{"compound": "AlV3O6F2", "space_group": "No. 59", "method": "HSE06", "remark": "without scattering by spins, k-mesh untested", "lattice contribution to the a-axis thermal conductivity at 300 K (HSE06 + BTE) [W/mK]": 24.44, "κ_lat along the b axis at 300 K from the phonon Boltzmann equation in HSE06 [W/mK]": 32.54, "c-axis κl at T = 300 K obtained by solving the BTE at the HSE06 level [W/mK]": 5.23, "average isotopically pure lattice thermal conductivity at 300 K (BTE, HSE06) [W/mK]": 20.80, "lattice contribution to the thermal conductivity at 300 K, maximum over all directions (Boltzmann transport, HSE06) [W/mK]": 32.54}
{"compound": "La2BiO2", "space_group": "No. 139", "method": "r2SCAN", "volumetric mass density [g/cm³]": 7.28, "signed distance to the hull of all other phases (positive above) [meV atom⁻¹]": -101, "cohesive energy of the solid [eV atom⁻¹]": 6.09, "D(EF) [per eV per atom]": 0.15}